DFT results

With r²SCAN+U, we obtain for NiCoTi2O6 in R3 a net magnetic moment μ of 0.00 Bohr magnetons per atom. With DFT (r2SCAN), we obtain for strontium niobium oxynitride in Ima2 a net magnetic moment μ of 0.00 Bohr magnetons per atom. Calculations on Rb2Tl3InCr6O24 in C2/m with r²SCAN+rVV10 yield a net magnetic moment μ of 0.00 Bohr magnetons per atom. Calculations on AcRu2As2 in I4/mmm with DFT (r2SCAN) yield a net magnetic moment μ of 0.00 Bohr magnetons per atom.